GGA-PBE predicts that the (100) surface of In3Ga2P5 in I-4m2 (8.2 Å film) has an average nearest-neighbor distance of 2.458 Å, a film thickness t from the outermost nuclear positions of 6.780 Å and a shortest interatomic contact of 2.350 Å.
GGA-PBE gives a (100) film of O2V (about 9 Å thick, with selenium in place of the outermost oxygen) an average nearest-neighbor distance of 1.944 Å, a thickness d from the bottommost to the topmost atom of 10.34 Å and a substituent–host nearest-neighbor distance in the film of 2.440 Å.
LDA gives Ge4MnTa(100) in C2/m (16.3-Å-thick slab) an average nearest-neighbor distance of 2.552 Å, a film thickness t from the outermost nuclear positions of 15.10 Å and a shortest interatomic contact of 2.438 Å.
PBE+D3(BJ) gives a sheet of In2SSe in R3m (3L) an average nearest-neighbor distance of 2.598 Å, a thickness d from the bottommost to the topmost atom of 21.62 Å and an average layer spacing d_avg of 8.172 Å.
GGA-PBEsol predicts that the (11-20) surface of GaAl3O6 in R-3 (4.8 Å film) has an average nearest-neighbor distance of 1.762 Å, a film thickness t from the outermost nuclear positions of 4.111 Å and a shortest interatomic contact of 1.698 Å.
GGA-PBEsol predicts that GePd2Si(100) in Pmn2_1 (7.0-Å-thick slab) has an average nearest-neighbor distance of 2.406 Å, a film thickness t from the outermost nuclear positions of 5.121 Å and a shortest interatomic contact of 2.342 Å.
r²SCAN predicts that RhSi3Th(100) in I4mm (4.2-Å-thick slab) has an average nearest-neighbor distance of 2.541 Å, a film thickness t from the outermost nuclear positions of 2.341 Å and a shortest interatomic contact of 2.365 Å.
GGA-PBEsol predicts that the (100) surface of PtPb4 in P4/nbm (13.4 Å film) has an average nearest-neighbor distance of 2.794 Å, a film thickness t from the outermost nuclear positions of 12.28 Å and a shortest interatomic contact of 2.714 Å.
GGA-PBE predicts that the (101) surface of CuO in P42/mmc (10.3 Å film) has an average nearest-neighbor distance of 1.900 Å, a film thickness t from the outermost nuclear positions of 8.748 Å and a shortest interatomic contact of 1.846 Å.
GGA-PBE gives O2Zr(100) in Pca2_1 (8.0-Å-thick slab) an average nearest-neighbor distance of 2.019 Å, a film thickness t from the outermost nuclear positions of 7.393 Å and a shortest interatomic contact of 1.991 Å.
GGA-PBE gives AgClGaSb(11-20) in R3m (6.5-Å-thick slab) an average nearest-neighbor distance of 2.518 Å, a film thickness t from the outermost nuclear positions of 5.089 Å and a shortest interatomic contact of 2.323 Å.
GGA-PBEsol gives LuO3Y(11-20) in P3m1 (3.6-Å-thick slab) an average nearest-neighbor distance of 2.072 Å, a film thickness t from the outermost nuclear positions of 2.194 Å and a shortest interatomic contact of 2.039 Å.
GGA-PBEsol predicts that the (11-20) surface of GaBP2 in P3m1 (5.2 Å film) has an average nearest-neighbor distance of 2.026 Å, a film thickness t from the outermost nuclear positions of 4.055 Å and a shortest interatomic contact of 1.894 Å.
GGA-PBEsol gives γ-AlLiO2(001) (7.8-Å-thick slab) an average nearest-neighbor distance of 1.756 Å, a film thickness t from the outermost nuclear positions of 6.423 Å and a shortest interatomic contact of 1.668 Å.
GGA-PBEsol predicts that orthorhombic MgN2Si(100) in Pna2_1 (7.9-Å-thick slab) has an average nearest-neighbor distance of 1.766 Å, a film thickness t from the outermost nuclear positions of 6.346 Å and a shortest interatomic contact of 1.647 Å.
LDA gives Fe3Ge(0001) in P6_3/mmc (6.1-Å-thick slab) an average nearest-neighbor distance of 2.437 Å, a film thickness t from the outermost nuclear positions of 4.461 Å and a shortest interatomic contact of 2.414 Å.
GGA-PBEsol gives C2SiW(010) in Pmn2_1 (19.9-Å-thick slab) (remark: doubtful: the cells may differ in a second way, such as a distortion that only some of them made, so their differences needn't come from the stated change) an average nearest-neighbor distance of 1.907 Å and a film thickness t from the outermost nuclear positions of 18.29 Å.
GGA-PBE gives Cd3S2Te(11-20) in P-3m1 (4.0-Å-thick slab) an average nearest-neighbor distance of 2.515 Å, a film thickness t from the outermost nuclear positions of 3.460 Å and a shortest interatomic contact of 2.337 Å.
LDA gives a sheet of AlBN2 an average nearest-neighbor distance of 1.526 Å, a thickness d from the bottommost to the topmost atom of 0.000 Å, a mean nearest-neighbour (NN) distance of boron for a coordination number of 3 of 1.498 Å and a mean nearest-neighbour (NN) distance of aluminum for a coordination number of 3 of 1.750 Å.
GGA-PBEsol gives CMoTi(11-20) in P3m1 (4.5-Å-thick slab) an average nearest-neighbor distance of 2.026 Å, a film thickness t from the outermost nuclear positions of 2.959 Å and a shortest interatomic contact of 1.997 Å.
GGA-PBE gives Al2CuNi(010) in Cm (7.3-Å-thick slab) an average nearest-neighbor distance of 2.441 Å, a film thickness t from the outermost nuclear positions of 5.911 Å and a shortest interatomic contact of 2.367 Å.
GGA-PBEsol predicts that rock salt CaTe(110) in Fm-3m (6.7-Å-thick slab) has an average nearest-neighbor distance of 3.097 Å, a film thickness t from the outermost nuclear positions of 4.561 Å and a shortest interatomic contact of 3.041 Å.
GGA-PBEsol gives the (001) surface of anatase HfO2 in I41/amd (13.1 Å film) an average nearest-neighbor distance of 2.056 Å, a film thickness t from the outermost nuclear positions of 11.49 Å and a shortest interatomic contact of 2.050 Å.
GGA-PBE gives AgCu4Ni(010) in Cm (7.4-Å-thick slab) an average nearest-neighbor distance of 2.516 Å, a film thickness t from the outermost nuclear positions of 5.869 Å and a shortest interatomic contact of 2.463 Å.